1. oxygen vacancy in amorphous indium–titanium oxide (In:Ti atomic ratio 5:1): HSE06 (remark: a learned potential made the glass; probably too shallow; leaves out levels buried in the valence band; some of its traps are shallow in r2SCAN, and may ionise in a larger cell) site-to-site spread (SD) of the occupied defect Kohn-Sham eigenvalue, charge state 0 0.40 eV
2. V_O defect in amorphous In-W-Zn oxide, In/W/Zn = 3/1/2: r²SCAN (remark: a learned potential made the glass; probably too shallow; leaves out levels buried in the valence band; some of its traps are shallow in r2SCAN, and may ionise in a larger cell) site-to-site spread (SD) of the occupied defect Kohn-Sham eigenvalue, charge state 0 0.45 eV
3. O vacancy holding one H in amorphous In-Hf oxide (In:Hf = 5:1): DD-PBE0 (remark: a learned potential made the glass; not checked against measurements; leaves out levels buried in the valence band; some of its traps are shallow in r2SCAN, and may ionise in a larger cell) site-to-site spread (SD) of the occupied defect Kohn-Sham eigenvalue, charge state -1 0.42 eV
4. O vacancy holding one H in amorphous In-Si oxide (In:Si = 14:1): r²SCAN (remark: a learned potential made the glass; not checked against measurements; leaves out levels buried in the valence band; some of its traps are shallow in r2SCAN, and may ionise in a larger cell) site-to-site spread (SD) of the occupied defect Kohn-Sham eigenvalue, charge state -1 0.26 eV